First-principles data

ClCsF$_6$ in R-3, (11-20) surface, 3.9 Å thin film
functional: SevenNet-l3i5 (machine-learned potential)
γ$_{surf}$: 0.0 J m-2

IrLaNi$_2$ in R3m, (11-20) surface, 6.3 Å thin film
functional: DFT-PBEsol
γ$_{surf}$: 1.8 J m-2

In2AlSb3 in Cmc21, (100) surface, 8.9 Å film
functional: HISS
remark: doubtful: it includes the strain energy of another functional's geometry
γ$_{surf}$: 0.4 J m-2

H$_2$Rb$_2$Te in C2/c, (010) surface, 8.9 Å thin film
functional: hybrid DFT (HSE06)
γ$_{surf}$: 0.2 J m-2

Al$_2$Co$_2$Ti in R3m, (11-20) surface, 8.2 Å thin film
functional: mBEEF
remark: doubtful: it includes the strain energy of another functional's geometry
γ$_{surf}$: 1.5 J m-2

La2SbTe3 in P4/nmm, (100) surface, 6.6 Å film
functional: DFT (LDA)
remark: doubtful: it includes the strain energy of another functional's geometry
γ$_{surf}$: 1.0 J m-2

HfIn$_4$Pd$_5$ in P4/mmm, (110) surface, 9.4 Å thin film
functional: HISS
remark: doubtful: it includes the strain energy of another functional's geometry
γ$_{surf}$: 1.1 J m-2

Mo$_4$TaW$_5$ in P4/mmm, (110) surface, 8.9 Å thin film
functional: DFT (r2SCAN)
γ$_{surf}$: 3.3 J m-2